Calculated properties

Formula  System  Theory  Remark  Result
TiN (100), bare  reaction Ru(tmm)(CO)3 → Ru(tmm)(CO)2* + CO* (Ru(tmm)(CO)3 = tricarbonyl(trimethylenemethane)ruthenium) at a full inhibitor layer of benzaldehyde (bound by benzaldehyde → benzaldehyde*; 2.2 per nm²), less one molecule per cell,, 1.78 nm² supercell  optB88-vdW//r2SCAN+rVV10  not checked against measurements; a higher saddle may lie on the way; from a constrained structure, not a true saddle  apparent barrier (transition state vs. separated reactants) -0.26 eV; activation energy from the adsorbed state 0.79 eV; TS energy on the inhibited surface relative to that on the uninhibited surface, each at its best site 0.31 eV
Si(100)(2×1) saturated with one NH$_2$/H pair per dimer (all NH$_2$ on one side of the row)  reaction Si-H* + MoCl5 → Si-Cl* + MoHCl4 at a full inhibitor layer of butanethiol (bound by BuSH + NH2* → C4H9S* + NH3; 3.4 per nm²), 1.18 nm² supercell  optB88-vdW//r2SCAN+rVV10  not checked against measurements  adsorbed-product state energy with respect to the isolated reactants -0.73 eV; reaction energy between isolated reactants and isolated products 0.45 eV
dehydrated surface of amorphous SiO$_2$ bearing strained, exposed Si centers and 1.4 free OH groups per square nanometer  bis(cyclopentadienyl)ruthenium adsorbed, lateral cell area 1.45 nm², under 10 Pa of gas  transition-state theory on HSE06-D3(BJ)//r2SCAN+rVV10  not checked against measurements; one patch of a glass that a learned potential made; the slab has a lower form  lg θ$_{eq}$ for molecular adsorption at 250 °C, with no reactions considered -4.7
amorphous HfO$_2$ film surface with an areal OH density of 6.7/nm²  reaction [CH3S]* + HfCl4 → Cl* + [CH3S]HfCl3 at a full inhibitor layer of methanethiol (bound by MeSH + OH* → CH3S* + H2O; 3.3 per nm²), lateral cell area 1.19 nm², under 10 Pa of gas  transition-state theory on r2SCAN+rVV10  not checked against measurements; from a constrained structure, not a true saddle; one patch of a glass that a learned potential made; the constraint may raise the top; the products lie above the transition state; with estimated vibrations  log₁₀ of the Arrhenius prefactor for the surface reaction starting from the adsorbed state, in s⁻¹, at 250 °C 13.1; log10 of the first-order rate constant for reaction of the adsorbed species, in s⁻¹, at 250 °C 2.8
Cl/Si$_{0.5}$Ge$_{0.5}$(100)-(2×1) (two Cl per dimer, one on each atom)  reaction Cl* + PH2(tBu) → H* + PH(tBu)Cl (PH2(tBu) = (tert-butyl)phosphine), 1.22 nm² supercell  optB88-vdW//r2SCAN+rVV10  r2SCAN+rVV10 missed its lab check on barriers; a lower path may exist; a lower, reacted state exists; one random arrangement of the alloy  activation energy from the adsorbed state 1.95 eV
bare W(110) slab  reaction [C6H6N]* + MoCp2H2 → H* + [C6H6N]MoH(C5H5)2* (MoCp2H2 = bis(cyclopentadienyl)dihydridomolybdenum) at a full inhibitor layer of aniline (bound by aniline → C6H6N* + ½ H2; 2.7 per nm²), 1.48 nm² supercell  rev-vdW-DF2//r2SCAN+rVV10  not checked against measurements; from a constrained structure, not a true saddle; the true top may be higher  apparent barrier (transition state vs. separated reactants) 0.96 eV; activation energy from the adsorbed state 1.75 eV
bare Ir(111) slab  tetrakis(dimethylamido)hafnium adsorbed on a full inhibitor layer of (dimethylamino)trimethylsilane (bound by SiMe3(NMe2) → SiC5H14N* + ½ H2; 1.9 per nm²), lateral cell area 1.59 nm², under 10 Pa of gas  transition-state theory on optB88-vdW//r2SCAN+rVV10  not checked against measurements; with estimated vibrations  lg θ$_{eq}$ for molecular adsorption at 250 °C, with no reactions considered -6.3
bare Rh(111) slab  reaction Ru(EtCp)2 → C14H17Ru* + H* (by C-H scission; Ru(EtCp)2 = bis(ethylcyclopentadienyl)ruthenium), 0.99 nm² supercell  optB88-vdW//r2SCAN+rVV10  r2SCAN+rVV10 missed its lab check on barriers; a higher saddle may lie on the way; crowded by its periodic images; its electronic state is in doubt; r2SCAN+rVV10's magnetism here may be an artefact; the adsorbed molecule has a nearly broken bond  activation energy from the adsorbed state 0.89 eV
amorphous InGaZnO$_4$ film surface with an areal OH density of 6.9/nm²  tricarbonyl(2,3-dimethylbutadiene)ruthenium adsorbed, 1.16 nm² supercell  r2SCAN+rVV10  one patch of a glass that a learned potential made; the slab has a lower form  Δμ per cell on adsorption (positive for positive end outward) -0.12 e Å; ΔE$_{ZPE}$ of adsorption 0.02 eV; harmonic ΔS of adsorption at 250 °C and 1 bar -193 J/(mol K)
bare Cu(111) slab  reaction NiCp2 → C10H9Ni* + H* (by C-H scission; NiCp2 = bis(cyclopentadienyl)nickel) at a full inhibitor layer of aniline (bound by aniline → C6H6N* + ½ H2; 5.4 per nm²), 1.48 nm² supercell  optB88-vdW//r2SCAN+rVV10  not checked against measurements; a surface atom is drawn up, over an unknown barrier; from a constrained structure, not a true saddle; its electronic state is in doubt  apparent barrier (transition state vs. separated reactants) 2.27 eV; activation energy from the adsorbed state 2.81 eV; TS energy on the inhibited surface relative to that on the uninhibited surface, each at its best site 2.33 eV
native cobalt oxide, modelled as wurtzite CoO(0001) with 5.7 bridging OH/nm²  reaction C4H12NSi* + H2 → C4H13NSi + H* at a full inhibitor layer of bis(dimethylamino)dimethylsilane (bound by SiMe2(NMe2)2 + H* → SiC4H12N* + C2H7N; 2.8 per nm²), lateral cell area 1.40 nm², under 10 Pa of gas  transition-state theory on rev-vdW-DF2//r2SCAN+rVV10  r2SCAN+rVV10 missed its lab check on layers' densities and losses; a higher saddle may lie on the way; this method nearly closes the oxide's gap; with estimated vibrations  log10 of the site-normalised net rate (s⁻¹) at 150 °C, parallel reactions not considered -22.8; log10 of the site-normalised net rate (s⁻¹) at 250 °C, parallel reactions not considered -17.9; log10 of the site-normalised net rate (s⁻¹) at 350 °C, parallel reactions not considered -14.6; log10 of the site-normalised net rate (s⁻¹) at 450 °C, parallel reactions not considered -12.2
amorphous Si$_3$N$_4$ surface with 4.3 NH$_2$ nm⁻² and 4.3 NH nm⁻²  reaction APTES → SiC9H23NO3* (in which the surface's N-Si bond parts; APTES = (3-aminopropyl)triethoxysilane), lateral cell area 1.16 nm², under 10 Pa of gas  transition-state theory on ωB97M-V//r2SCAN+rVV10  r2SCAN+rVV10 missed its lab check on sticking probabilities; crowded by its periodic images; its edge-sharing tetrahedra may be unusually reactive; one patch of a glass that a learned potential made; other bonds change too; the product can fall back, so it assumes a further step that takes 1 s; the slab has a lower form  log10 of the site-normalised net rate (s⁻¹) at 450 °C, parallel reactions not considered -5.7
H-covered Co(0001) (1 ML, fcc sites)  reaction MoO2Cl2 → MoO2Cl* + Cl*, 0.84 nm² supercell  optB88-vdW//r2SCAN+rVV10  not checked against measurements  adsorbed-product state energy with respect to the isolated reactants 0.85 eV
amorphous Al2O3 with 7.2 OH per nm²  reaction O-[C8H11O2Si]* + MoCl5 → O-MoCl4* + [C8H11O2Si]Cl at a full inhibitor layer of trimethoxy(phenyl)silane (bound by SiPh(OMe)3 + H* → SiC8H11O2* + CH4O; 1.8 per nm²), 1.11 nm² cell, gas at 10 Pa  transition-state theory on r2SCAN+rVV10  not checked against measurements; an unconfirmed saddle; one patch of a glass that a learned potential made; the slab has a lower form; with estimated vibrations  Arrhenius activation energy referenced to the adsorbed state at 400 °C 1.09 eV; log₁₀ of the Arrhenius prefactor for the surface reaction starting from the adsorbed state, in s⁻¹, at 400 °C 13.5; log10 of the first-order rate constant for reaction of the adsorbed species, in s⁻¹, at 400 °C 5.3; log10 γ (γ = reaction probability per collision) at 400 °C -5.3
amorphous WO3 with 4.1 OH per nm² (a model of tungsten's native oxide), carrying the product of O-H* + Ru(tmm)(CO)3 → O-Ru(CO)3(tmm·H)*  H2 adsorbed, 1.46 nm² cell  HSE06-D3(BJ)//r2SCAN+rVV10  not checked against measurements; one patch of a glass that a learned potential made  ΔE$_{ads}$ for the molecularly adsorbed state (negative = stable) -0.10 eV
hydroxylated hexagonal La$_2$O$_3$(0001) slab with a surface OH concentration of 10.0 nm⁻²  bis(ethylcyclopentadienyl)ruthenium adsorbed on a full inhibitor layer of aniline (bound by aniline + OH* → C6H6N* + H2O; 3.3 per nm²), 1.20 nm² supercell  optB88-vdW//r2SCAN+rVV10  not checked against measurements; the slab has a lower form; the surface has many forms, and lower ones may exist  ΔE$_{ads}$ for the molecularly adsorbed state (negative = stable) -0.99 eV